First-principles data

crystal & symmetry & theory & result \\
\hline
Rb2Cr2GeSe6 & #12 & r2SCAN+rVV10 & DOS effective mass md* of the conduction band 3.0 m₀; NC (300 K) 1.3e+20 per cm³; gap to the next-higher conduction band in the same spin channel 0.10 eV; effective mass of a hole (m*h) 0.93 m₀; density-of-states mass md* for holes 1.9 m₀; effective DOS Nv (T = 300 K) 6.6e+19 per cm³ \\
Tl4PuO5 & I4/m & r²SCAN & DOS effective mass md* of the conduction band 6.4 m₀; NC (300 K) 4e+20 per cm³; gap to the next-higher conduction band in the same spin channel 0.03 eV; effective mass of a hole (m*h) 4.0 m₀; density-of-states mass md* for holes 4.5 m₀; effective DOS Nv (T = 300 K) 2.4e+20 per cm³ \\
Li2TlCrF6 & #15 & r2SCAN+U & DOS effective mass md* of the conduction band 2.8 m₀; NC (300 K) 1.2e+20 per cm³; gap to the next-higher conduction band in the same spin channel 0.09 eV; exchange splitting between the conduction band minima of the two spin channels 0.27 eV; effective mass of a hole (m*h) 6.1 m₀; density-of-states mass md* for holes 5.3 m₀ \\
TlSr2MnO5 & #123 & r2SCAN+U & DOS effective mass md* of the conduction band 1.0 m₀; NC (300 K) 2.6e+19 per cm³; gap to the next-higher conduction band in the same spin channel 0.05 eV; effective mass of a hole (m*h) 2.5 m₀; density-of-states mass md* for holes 7.4 m₀; effective DOS Nv (T = 300 K) 5e+20 per cm³ \\